Computed values

PBE+U predicts that CuFe2O4 (Fd-3m) has a magnetic moment of 1.29 μB/atom. In the lab, it shows a saturation moment per atom of 0.186 μB (spinel, 0 K). DFT-PBEsol predicts that the Ta5NbN6(10-10) surface (P-62m) (9.0 Å thick film) has a work function of 4.71 eV. rev-vdW-DF2 gives ordered TlAl0.5In0.5Se2 (I-42m) a bulk modulus of 30 GPa. PET-OMat-S (machine-learned potential) predicts that ordered Ge0.5SiSn0.5C (Imm2) has a lowest zone-center optical phonon frequency (negative if imaginary) of 88.53 cm-1.